Crystal & Case & Method & Remark & Result \\
\hline
amorphous SiO$_2$ slab bearing 4.1 OH per square nanometer of surface & band of the bend of CH bonded to two C and Hf (mixed with the C-C stretch of CH bonded to two C and Hf; the highest in wavenumber of 6 such; 2 modes per cell) at the reacting site after the step O-H* + (O)2Hf(C5H5)(NMe2)* → (O)3Hf(C5H5)* + HNMe2 (earlier: HfCp(NMe2)3 binds at O-H and loses NMe2 as HNMe2, then the grafted group loses NMe2 as HNMe2 to another O-H), 1.5 nm² supercell & GGA-PBEsol & not checked against measurements; one small patch, and a learned potential made the glass; the product may have lower forms; rough, from few k-points & total in-plane IR intensity per cell (both components added) 6.3 km/mol \\
bare (0001) surface of β-Si$_3$N$_4$ & band of the antisymmetric C-H stretch of CH3 bonded to N (the highest in wavenumber of 3 such; one mode per cell) at the reacting site after the step SiMe3(NMe2) → SiMe3* + NMe2*, 1.5 nm² supercell & r²SCAN+rVV10 & not checked against measurements; the product may have lower forms & IR band intensity per simulation cell (electric field along the surface normal) 0.3 km/mol \\
H–Si(100)(2×1) with one Si–H bond per dimer atom & band of the umbrella of CH3 bonded to C (mixed with the wag of CH2 bonded to C and N; one mode per cell) at the reacting site after the step Si-H* + Hf(NEtMe)4 → Si-NEtMe* + HfH(NEtMe)3, 1.2 nm² supercell & r²SCAN+rVV10 & not checked against measurements; the product may have lower forms & IR band intensity per simulation cell (electric field along the surface normal) 14 km/mol \\
Ru(0001) (clean) & band of the skeletal bend at C bonded to O, two Ru and W (mixed with the skeletal bend at Ru bonded to C, O and 9 Ru; the 3rd highest in wavenumber of 3 such; one mode per cell) at the reacting site after the step W(CO)6 → W(CO)5* + CO*, 1.0 nm² supercell & rev-vdW-DF2 & not checked against measurements; the product may have lower forms & IR band intensity per simulation cell (electric field along the surface normal) 0.9 km/mol \\